{"formula": "TaNbCN", "sg": "Pmm2", "case": "W substituting for Nb, 1 in 8", "xc": "PBE", "lattice parameter a [Å]": 2.873, "b [Å]": 3.003, "unit-cell edge length c [Å]": 5.178, "doped-site bond distance d_avg, averaged over the 6 nearest neighbours [Å]": 2.216, "per-atom volume change ΔV/V0 [%]": -0.529}
{"formula": "CdCl2", "sg": "R-3m, no. 166", "xc": "PET-MAD-S 1.6+D3(BJ) (machine-learned potential)", "ΔEf [eV per atom]": -1.42, "measured": "formation enthalpy -392 kJ/mol (trigonal)"}
{"formula": "In3AlP4", "sg": "Pmm2", "case": "neutral P vacancy (next to 4 In), 32-atom cell", "xc": "PBE", "average outward movement of the atoms coordinating the defect site [Å]": -0.271, "largest host-atom relaxation distance [Å]": 0.406}
{"formula": "(100)-oriented ordered Ga0.6Al0.4Sb surface", "sg": "Imm2, no. 44", "case": "4.3 Å film", "xc": "PBEsol", "ionisation energy [eV]": 4.95}
{"formula": "AlB2-type NbB2", "sg": "P6/mmm, no. 191", "case": "neutral boron interstitial (B_i), 24-atom cell", "xc": "PBEsol", "DOS near EF (about ±0.4 eV) [states/eV per atom]": 0.293}
{"formula": "ordered Si0.625Ge0.375", "sg": "P-43m, no. 215", "xc": "MACE-MPA-0 (machine-learned potential)", "mean atomic volume [A^3/atom]": 21.4}
{"formula": "AlBi2ScO6", "sg": "R3, no. 146", "xc": "r2SCAN", "ΔEf [eV per atom]": -2.40}
{"formula": "ordered Hf0.5Ti0.5O2", "sg": "C2/m, no. 12", "xc": "PBE0", "calculated largest gap near EF [eV]": 5.591, "calculated energy separation between the highest filled and lowest empty states [eV]": 5.591, "measured": "Hf0.5Ti0.5O2 (orthorhombic, Pbcn): optical gap 3.42 eV (film, annealed, indirect allowed transition, XPS Hf:Ti 0.38:0.62, optical absorption)"}
{"formula": "LiSc2Ga2", "sg": "P4/mbm", "case": "(100) surface, 10.3 Å film", "xc": "PET-MAD-S 1.6 (machine-learned potential)", "surface energy γ [J m⁻²]": 1.45}
{"formula": "TaNbBi2", "sg": "Imm2", "case": "(010) surface, 7.8 Å film", "xc": "PBE", "surface energy γ [J m⁻²]": 0.32}
{"formula": "ZnMgGe4O10", "sg": "Amm2, no. 38", "xc": "SevenNet-l3i5 (machine-learned potential)", "ΔEf [eV per atom]": -1.69}
{"formula": "lautite (CuAsS)", "sg": "Pnma, no. 62", "case": "(001) surface, 5.4 Å film", "xc": "PBEsol", "remark": "doubtful", "electron work function [eV]": 4.76}
{"formula": "AlScGa4As6", "sg": "Cm, no. 8", "xc": "PBE", "calculated band-gap energy [eV]": 0.56}
{"formula": "PbNiI4", "sg": "C2/m", "case": "sheet, 1 layer", "xc": "rev-vdW-DF2", "ΔEf [eV per atom]": -0.53}
{"formula": "wurtzite GaP", "sg": "P63mc", "case": "(11-20) surface, 9.6 Å film", "xc": "PBEsol", "surface energy γ [J m⁻²]": 0.78, "measured": "GaP (F-43m): surface energy 0.94 J/m² ((110) face, fracture energy, fracture experiments)"}
{"formula": "(110)-oriented gamma-CuCl surface", "case": "16.8 Å film", "xc": "PBEsol", "remark": "doubtful: the cells may differ in a second way, such as a distortion that only some of them made, so their differences needn't come from the stated change", "average distance from each atom to its closest neighbor [Å]": 2.245, "slab thickness between the outermost nuclei [Å]": 15.72, "min. internuclear distance [Å]": 2.214}
{"formula": "antifluorite Mg2Ge", "sg": "Fm-3m", "case": "neutral B interstitial, 24-atom cell", "xc": "PBE", "remark": "doubtful", "total spin moment ms of the cell [μ_B]": 0.051, "maximum local spin moment [μ_B]": 0.004}
{"formula": "MoS2", "case": "In substituting for Mo in a sheet, 1 in 12", "xc": "PBE", "remark": "doubtful: the moment doesn't fit the electron count, so bands are partly filled on this k-mesh", "calculated largest gap near EF [eV]": 0.623, "calculated energy separation between the highest filled and lowest empty states [eV]": 0.000}
{"formula": "(100)-oriented BaClBr surface", "sg": "P4/nmm, no. 129", "case": "9.9 Å film", "xc": "PET-OMAD-S (machine-learned potential)", "surface energy γ [J m⁻²]": 0.21}
{"formula": "FeB", "case": "(010) slab, about 7 Å thick, with Co for the outermost Fe", "xc": "PBE", "electron work function [eV]": 5.19}
{"formula": "Al2GaInN4", "sg": "P-42m, no. 111", "case": "neutral nitrogen on the aluminum site (N_Al), 32-atom cell", "xc": "LDA", "calculated largest gap near EF [eV]": 0.508}
{"formula": "TiSiO4", "sg": "Cmmm, no. 65", "xc": "PBE", "B0 [GPa]": 241}
{"formula": "As2Se3", "sg": "C2/m, no. 12", "case": "2D sheet, 1 layer", "xc": "PBE+D3(BJ)", "average distance from each atom to its closest neighbor [Å]": 2.525, "geometric thickness (center to center of the outermost atoms) [Å]": 5.725, "lattice parameter a [Å]": 3.735, "b [Å]": 9.438}
{"formula": "Al2NiRu", "sg": "P4/mmm, no. 123", "xc": "PBE", "DOS near EF (about ±0.2 eV) [states/eV per atom]": 0.351, "Fermi velocity averaged over the Fermi surface [10⁵ m/s]": 5.299}